DFT results

When the surface reaction cyclo[CH2CH2CH2CH2CH2](ads) → cyclo[CH2CH2CH2CH2CH](ads) + H(ads) on tetragonal MoSi2(112) (Si termination) is calculated with rev-vdW-DF2 (remark: not checked against measurements), the reaction energy at infinite separation of the adsorbed species is -0.81 eV.
When the reaction MoOCl4* + H* → MoOCl3* + HCl* on Mo(110) is calculated with r2SCAN+rVV10//rev-vdW-DF2 (remark: this method puts whole depositions too far uphill), the reaction energy at infinite separation of the adsorbed species is 1.57 eV.
We ran rev-vdW-DF2 on the reaction BO* → B* + O* on Al/Co-terminated CoAl(110) (remark: not checked against measurements) and found that its reaction energy at infinite separation of the adsorbed species is 0.65 eV.
We ran rev-vdW-DF2//r2SCAN+rVV10 on the reaction Ru(acac)2(CO)2 → Ru(acac)2(CO)* + CO* (Ru(acac)2(CO)2 = bis(acetylacetonato)dicarbonylruthenium) on clean ruthenium (0001) surface (1.57 nm² of surface per supercell) (remark: not checked against measurements) and found that its reaction energy before product desorption, relative to the separated reactants, with the surface annealed is -3.45 eV.
When the reaction OH* + PhCOOH → C7H5O2* + H2O (PhCOOH = benzoic acid) on methylated amorphous SiO2 (a model of SiOCH), with 2.8 Si-CH3 and 1.4 OH per nm² (1.45 nm² cell) is calculated with optB88-vdW//r2SCAN+rVV10 (remark: not checked against measurements; one patch of a glass that a learned potential made; the slab may have a lower form), the energy change of reaction from isolated reactants to adsorbed products is -0.73 eV, the E(separated products) − E(separated reactants) is -0.19 eV and the desorption energy of the gaseous by-product is 0.54 eV.
When N atom transfer from adsorbed CHC(CH)N to the Si-terminated CoSi2(111) surface, leaving CHCCH* is calculated with rev-vdW-DF2 (remark: not checked against measurements; the surface itself rearranges), the reaction energy at infinite separation of the adsorbed species is 1.11 eV.
We ran r2SCAN+rVV10//rev-vdW-DF2 on the surface reaction CH3CH2CH2CH2_ads → CH3CH2CH2CH_ads + H_ads on Al3Sc(111), Al/Sc termination (remark: not checked against measurements) and found that its reaction energy at infinite separation of the adsorbed species is -0.37 eV.
We ran r2SCAN+rVV10 on the reaction Si-O + HF → Si-F + H-O of one molecule with one Si-O bond in a-SiOCN containing 11 at.% H (Si40O40N18C10H14 cell) (at one 1.65 Å bond picked for a low transition state, with the attacked Si bonded to 1 O, 2 N and 1 C, and the leaving O to 2 Si at an angle of 121° to the bond) (remark: this method missed its lab check on reaction energies; the glass is a bond-switching model) and found that its energy of reaction from the separated gas molecule and glass, negative when energetically favored is -0.37 eV.